Simulation summary

HSEsol predicts that double perovskite Cs2AgAlBr6 (Fm-3m) has a magnetic moment of 0.0 μ_B/atom.

DFT-r2SCAN predicts that Ca3Al2Ge2 (Immm) has a theoretical density of 3.06 g/cm3, a signed distance to the hull of all other phases (positive above) of -12 meV atom⁻¹, an energy of cohesion of 3.64 eV atom⁻¹ and a N(E_F) of 0.24 per eV per atom.